First-principles data

* AlBGaP3 (C222_1, orthorhombic): DD-RSH-CAM computed bandgap 1.87 eV
* Pd4AgAu3 (R-3m): HISS computed bandgap 0.00 eV
* barium titanium arsenide BaTiAs2 (P6_3/mmc, hexagonal), (0001)-plane biaxial strain: +2.4%: r²SCAN a-axis lattice constant 4.059 Å, c lattice constant 14.23 Å, ρ_calc 5.479 g/cm³, mean nearest-neighbour (NN) spacing 2.827 Å, smallest first-neighbour distance of arsenic 2.689 Å, largest As–ligand distance in the first coordination shell 2.689 Å
* rubidium lithium hafnium fluoride RbLiHfF6 (P312, trigonal): HSE V/N 17.4 Å^3/atom